Simulation summary

DFT-r2SCAN gives PdHf₂O₆ (space group P4₂/mnm, No. 136) a D_calc of 8.63 g/cm^3, an energy above the convex hull of competing phases of 84 meV atom⁻¹ and a cohesive energy Ec of 6.36 eV per atom.
DFT-r2SCAN predicts that H2Si2O3 (space group P321) has a D_calc of 1.65 g/cm^3, an energy above the convex hull of competing phases of 29 meV atom⁻¹ and a cohesive energy Ec of 5.13 eV per atom. Measurements on H2Si2O3 (R-3) find a density of 1.88 g/cm³ (293 K).
DFT-PBEsol predicts that SrFeAlTiN₂ (space group P2₁/m, No. 11) has a D_calc of 4.81 g/cm^3, an energy above the convex hull of competing phases of 166 meV atom⁻¹ and a density of states at the Fermi energy of 0.28 per eV per atom.
r2SCAN+U predicts that V₂SiO₆ (space group C2/m, No. 12) has a D_calc of 3.55 g/cm^3 and an energy above the convex hull of competing phases of 92 meV atom⁻¹.
DFT-r2SCAN gives Ba3MoS6 (space group Cmc21) a D_calc of 3.43 g/cm^3, an energy above the convex hull of competing phases of 159 meV atom⁻¹ and a cohesive energy Ec of 4.55 eV per atom.
DFT-r2SCAN predicts that CuBe₂WN₃ (space group R3m, No. 160) has a D_calc of 8.12 g/cm^3 and a cohesive energy Ec of 5.54 eV per atom.
DFT-r2SCAN predicts that La5Cu2As (space group P21/c) (no spin) has a D_calc of 6.56 g/cm^3, a cohesive energy Ec of 4.24 eV per atom and a density of states at the Fermi energy of 1.076 per eV per atom.
r2SCAN+rVV10 predicts that FeSc2TaS6 (space group I41/amd) has a D_calc of 4.19 g/cm^3, an energy above the convex hull of competing phases of 93 meV atom⁻¹, a cohesive energy Ec of 5.52 eV per atom and a density of states at the Fermi energy of 0.21 per eV per atom.
r2SCAN+rVV10 predicts that Y₂TaTe₅ (space group P-1, No. 2) has a D_calc of 6.44 g/cm^3, an energy above the convex hull of competing phases of 45 meV atom⁻¹, a cohesive energy Ec of 4.86 eV per atom and a density of states at the Fermi energy of 0.20 per eV per atom.
DFT-r2SCAN gives MgCrS₂ (space group C2/c, No. 15) a D_calc of 3.37 g/cm^3, an energy above the convex hull of competing phases of 74 meV atom⁻¹ and a cohesive energy Ec of 3.99 eV per atom.
r2SCAN+rVV10 gives V₂SiSe₅ (space group P-1, No. 2) a D_calc of 4.72 g/cm^3, an energy above the convex hull of competing phases of 33 meV atom⁻¹ and a cohesive energy Ec of 4.31 eV per atom.
DFT-r2SCAN predicts that HfSnN₂ (space group R3m, No. 160) has a D_calc of 8.34 g/cm^3.
r2SCAN+rVV10 gives Mn₃AlAs₃ (space group Cm, No. 8) a D_calc of 5.25 g/cm^3, an energy above the convex hull of competing phases of 106 meV atom⁻¹, a cohesive energy Ec of 3.69 eV per atom and a density of states at the Fermi energy of 0.21 per eV per atom.
DFT-r2SCAN predicts that Zr₉C (space group Cmcm, No. 63) has a D_calc of 6.42 g/cm^3, a cohesive energy Ec of 6.06 eV per atom and a density of states at the Fermi energy of 0.781 per eV per atom.
DFT-r2SCAN predicts that AgNiSbXeF₁₁ (space group C2/c, No. 15) has a D_calc of 4.60 g/cm^3, an energy above the convex hull of competing phases of 51 meV atom⁻¹ and a cohesive energy Ec of 3.10 eV per atom.
r2SCAN+rVV10 predicts that AsTeSe₂ (space group P1, No. 1) has a D_calc of 4.58 g/cm^3, an energy above the convex hull of competing phases of 66 meV atom⁻¹ and a cohesive energy Ec of 2.76 eV per atom.
DFT-r2SCAN gives BeInBS₄ (space group I-4, No. 82) a D_calc of 3.48 g/cm^3 and a cohesive energy Ec of 4.20 eV per atom.
DFT-r2SCAN gives Ag₅Au₃Si₂ (space group Imma, No. 74) a D_calc of 10.96 g/cm^3, an energy above the convex hull of competing phases of 26 meV atom⁻¹, a cohesive energy Ec of 3.42 eV per atom and a density of states at the Fermi energy of 0.23 per eV per atom.
r2SCAN+rVV10 gives Cu₂Mo₂S₅ (space group P-3, No. 147) a D_calc of 4.80 g/cm^3, an energy above the convex hull of competing phases of 80 meV atom⁻¹ and a cohesive energy Ec of 4.62 eV per atom.
r2SCAN+rVV10 gives La₂ZnNiS₅ (space group P4/ncc, No. 130) a D_calc of 4.45 g/cm^3, an energy above the convex hull of competing phases of 200 meV atom⁻¹ and a cohesive energy Ec of 4.92 eV per atom.
r2SCAN+U gives Ga₂CrO₅ (space group P2/m, No. 10) a D_calc of 5.46 g/cm^3, an energy above the convex hull of competing phases of 37 meV atom⁻¹ and a density of states at the Fermi energy of 0.05 per eV per atom.
DFT-r2SCAN predicts that Y₂Pt₃Si (space group R-3m, No. 166) has a D_calc of 12.17 g/cm^3, an energy above the convex hull of competing phases of 109 meV atom⁻¹, a cohesive energy Ec of 6.19 eV per atom and a density of states at the Fermi energy of 0.34 per eV per atom.
r2SCAN+U gives Er₆Mn₅O₁₈ (space group P2₁/c, No. 14) a D_calc of 8.19 g/cm^3 and an energy above the convex hull of competing phases of 34 meV atom⁻¹.
DFT-r2SCAN predicts that La2CeTh4O13 (space group P1) has a D_calc of 8.30 g/cm^3, an energy above the convex hull of competing phases of 15 meV atom⁻¹ and a cohesive energy Ec of 7.61 eV per atom.